Calculated properties

formula	space group	method	formation enthalpy [eV per atom]
Tl3BiO3	P21/m	r2SCAN+rVV10	-0.91